Calculated properties

We ran PBE on MoRuN2 in Cmc21 ((001) in-plane biaxial strain of -2%) and found that its theoretical band gap is 0.00 eV.
When LaBiAl2O6 in R32 is calculated with PBEsol, the theoretical band gap is 2.58 eV.
When YTaN2F2 in P-4m2 is calculated with GW (G0W0@PBE), the theoretical band gap is 3.16 eV.
When ordered Ga0.25In0.75N in P-43m is calculated with PBE0, the theoretical band gap is 1.69 eV.